Computed values

platinum dialuminide(331) [Fm-3m], outer planes as cut: Pt/Al/Al/Pt at depths of 0.0/0.3/1.0/1.4 Å
functional: rev-vdW-DF2
remark: not checked against measurements
workfunction: 4.59 eV